Calculated properties

formula  space group  method  volume per atom [Å^3/atom]
rhombohedral KScSTe  R3m, no. 160  PET-OMat-S (machine-learned potential)  27.8
monoclinic InAlZnO4  Cm, no. 8  WC  11.3
orthorhombic TiNbGe4  F222, no. 22  GGA-PBE  16.3
monoclinic Ni3Ru5Ge2Si2  Pm, no. 6  GGA-PBEsol  12.5